{"formula": "C12H12N2O2S2", "sg": "P21/c", "xc": "r2SCAN+rVV10 shifted to the HSE06 gap", "long-wavelength refractive index": 1.91, "ε_∞": 3.64, "optical constant n at 589 nm": 1.99, "zero-frequency electronic birefringence Δn(0)": 0.340, "birefringence Δn at 589 nm": 0.399, "V_d": 15}
{"formula": "Sc4O4S3", "sg": "Amm2", "xc": "r2SCAN shifted to the HSE06 gap", "long-wavelength refractive index": 2.55, "ε_∞": 6.52, "optical constant n at 589 nm": 2.73, "zero-frequency electronic birefringence Δn(0)": 0.617, "birefringence Δn at 589 nm": 0.828, "threshold energy for direct absorption of 1 per micrometer [eV]": 3.44}
{"formula": "claudetite (As2O3)", "sg": "P21/c", "xc": "r2SCAN+rVV10 shifted to the HSE06 gap", "long-wavelength refractive index": 1.99, "ε_∞": 3.94, "optical constant n at 589 nm": 2.04, "zero-frequency electronic birefringence Δn(0)": 0.088, "birefringence Δn at 589 nm": 0.096, "V_d": 26, "expt.": "refractive index = 1.92 (claudetite), size of the birefringence = 0.14 (claudetite, greatest minus least index)"}
{"formula": "Rb2Pb2Te2S", "sg": "C2/m, No. 12", "xc": "r2SCAN shifted to the HSE06 gap+SOC", "long-wavelength refractive index": 2.86, "ε_∞": 8.17, "optical constant n at 589 nm": 2.75, "zero-frequency electronic birefringence Δn(0)": 0.492, "birefringence Δn at 589 nm": 0.503, "threshold energy for direct absorption of 1 per micrometer [eV]": 1.15}
{"formula": "Cs2TeAt6", "sg": "Fm-3m", "xc": "r2SCAN+rVV10 shifted to the HSE06 gap", "long-wavelength refractive index": 2.88, "ε_∞": 8.32, "optical constant n at 589 nm": 3.65, "threshold energy for direct absorption of 1 per micrometer [eV]": 1.49, "calculated absorption edge offset above E_g [eV]": 0.35, "threshold energy for direct absorption of 10 per micrometer [eV]": 1.67}
{"formula": "CoCrCl6", "sg": "C2", "xc": "r2SCAN+U+rVV10 shifted to the HSE06 gap", "long-wavelength refractive index": 2.08, "ε_∞": 4.34, "optical constant n at 589 nm": 2.18, "zero-frequency electronic birefringence Δn(0)": 0.109, "birefringence Δn at 589 nm": 0.136, "V_d": 14}
{"formula": "NaIn2CrCl6 (sodium indium chromium chloride)", "sg": "P21/c, No. 14", "xc": "r2SCAN+U+rVV10 shifted to the HSE06 gap", "long-wavelength refractive index": 2.03, "ε_∞": 4.13, "optical constant n at 589 nm": 2.11, "zero-frequency electronic birefringence Δn(0)": 0.008, "birefringence Δn at 589 nm": 0.008, "threshold energy for direct absorption of 1 per micrometer [eV]": 2.82}
{"formula": "Sr3Mn2PuO9", "sg": "C2/m", "xc": "r2SCAN+U shifted to the HSE06 gap", "long-wavelength refractive index": 2.86, "ε_∞": 8.18, "zero-frequency electronic birefringence Δn(0)": 1.288, "birefringence Δn at 589 nm": 1.137, "threshold energy for direct absorption of 1 per micrometer [eV]": 1.51, "calculated absorption edge offset above E_g [eV]": 0.11}
{"formula": "C10H16N2S2", "sg": "C2/c", "xc": "r2SCAN+rVV10 shifted to the HSE06 gap", "long-wavelength refractive index": 1.80, "ε_∞": 3.23, "optical constant n at 589 nm": 1.84, "zero-frequency electronic birefringence Δn(0)": 0.105, "birefringence Δn at 589 nm": 0.130, "V_d": 23}
{"formula": "Na3Cd2Cl7 (sodium cadmium chloride)", "sg": "Cmc21, No. 36", "xc": "r2SCAN shifted to the HSE06 gap", "long-wavelength refractive index": 1.73, "ε_∞": 2.98, "optical constant n at 589 nm": 1.76, "zero-frequency electronic birefringence Δn(0)": 0.002, "birefringence Δn at 589 nm": 0.003, "V_d": 35}
{"formula": "Cs2SnGe3O9", "sg": "P63/m", "xc": "r2SCAN shifted to the HSE06 gap", "long-wavelength refractive index": 1.73, "ε_∞": 2.98, "optical constant n at 589 nm": 1.75, "zero-frequency electronic birefringence Δn(0)": 0.031, "birefringence Δn at 589 nm": 0.033, "V_d": 48}
{"formula": "Cs2Sr2BiSb (cesium strontium bismuth antimonide)", "sg": "P4mm, No. 99", "xc": "r2SCAN shifted to the HSE06 gap+SOC", "long-wavelength refractive index": 2.53, "ε_∞": 6.42, "optical constant n at 589 nm": 3.23, "zero-frequency electronic birefringence Δn(0)": 0.015, "birefringence Δn at 589 nm": 0.040, "threshold energy for direct absorption of 1 per micrometer [eV]": 1.74}
{"formula": "C8H7ClO3", "sg": "P21, No. 4", "xc": "r2SCAN+rVV10 shifted to the HSE06 gap", "long-wavelength refractive index": 1.73, "ε_∞": 2.98, "optical constant n at 589 nm": 1.76, "zero-frequency electronic birefringence Δn(0)": 0.237, "birefringence Δn at 589 nm": 0.265, "V_d": 28}
{"formula": "C28H38Cl2Cu2N2P2PtS2", "sg": "P-1", "xc": "r2SCAN+rVV10 shifted to the HSE06 gap", "long-wavelength refractive index": 1.85, "ε_∞": 3.43, "optical constant n at 589 nm": 1.94, "zero-frequency electronic birefringence Δn(0)": 0.322, "birefringence Δn at 589 nm": 0.428, "V_d": 11}
{"formula": "V7(PO4)6", "sg": "P-1, No. 2", "xc": "r2SCAN+U shifted to the HSE06 gap", "long-wavelength refractive index": 2.05, "ε_∞": 4.21, "optical constant n at 589 nm": 1.50, "zero-frequency electronic birefringence Δn(0)": 0.411, "birefringence Δn at 589 nm": 0.587, "threshold energy for direct absorption of 1 per micrometer [eV]": 1.30}
{"formula": "TaF5", "sg": "C2/m", "xc": "r2SCAN+rVV10 shifted to the HSE06 gap", "long-wavelength refractive index": 1.57, "ε_∞": 2.47, "optical constant n at 589 nm": 1.58, "zero-frequency electronic birefringence Δn(0)": 0.058, "birefringence Δn at 589 nm": 0.061, "V_d": 66}